Computed values

Crystal, Functional, Result
"substitutional P on Si site 3 (2 Ti, 1 Ge and 2 Si neighbors) in plane 1 of the amorphous Ti0.62(Si,Ge)0.38/Si0.5Ge0.5 interface (sample 1)", r2SCAN meta-GGA, "volume added by the dopant -1.94 Å³; energy left once the dopant is taken out -6e-05 eV; volume change left once the dopant is taken out, in size 0.022 Å³"
Σ3 (110) twist grain boundary in Cu (second configuration) with S at interstitial site 3 and a vacancy at the tight site, r2SCAN meta-GGA, segregation energy per defect -0.91 eV; boundary energy 0.46 J/m²; excess volume 0.847 Å; specific resistance 0.609 fΩ m²
a (10-15) grain boundary in Ru with O in hole 1, r2SCAN meta-GGA, segregation energy per defect -2.30 eV; boundary energy 0.79 J/m²; excess volume 0.441 Å; specific resistance 0.846 fΩ m²
phosphorus substituted for silicon at site 6 (next to 4 Ti and 3 Si) in atomic layer 1 of wide sample 4 of an amorphous Ti0.50Si0.50 contact on silicon, "HSE06 (VASP, unrelaxed)", segregation energy from the bulk -0.79 eV; shift of the electron barrier -0.033 eV